Simulation summary

## monoclinic C16H16N2O4Se [C2/c]
r2SCAN + spin-orbit coupling results
energy separation of the spin-split valence bands: 0.00 meV
spin-splitting coefficient αVB: 0.00 eV Å
magnitude of the conduction-band spin splitting: 0.00 meV
spin-splitting coefficient α for conduction electrons: 0.00 eV Å